{"compound": "C1 O4 Si1", "space_group": "P3̄m1", "method": "r2SCAN meta-GGA", "formation energy [eV/atom]": -1.5}
{"compound": "Bi2 Ge1 Sb2 Se8 Sn1", "space_group": "P2", "method": "GGA-PBE", "formation energy [eV/atom]": -0.2}
{"compound": "Li1 Mg2 Pt1", "space_group": "P6₃/mmc", "method": "PET-OMAD-S (machine-learned potential)", "formation energy [eV/atom]": -0.5}
{"compound": "Al2 Mg2 O5", "space_group": "P1̄", "method": "RPBE+D3", "remark": "doubtful: it includes the strain energy of another functional's geometry", "formation energy [eV/atom]": -2.7}
{"compound": "N3 Ti2 Zr1", "space_group": "C2/m", "system": "ordered C2/m structure", "method": "r2SCAN meta-GGA", "formation energy [eV/atom]": -1.9}
{"compound": "K2 Li1 O6 Os2", "space_group": "R3̄", "method": "MACE-MPA-0 (machine-learned potential)", "formation energy [eV/atom]": -1.4}
{"compound": "Na2 Rb2 S3 Se3", "space_group": "Cm", "method": "PBE+D3(BJ)", "formation energy [eV/atom]": -0.8}
{"compound": "Li3Cr4O8", "space_group": "R-3m", "method": "PBE+U", "formation energy [eV/atom]": -2.3}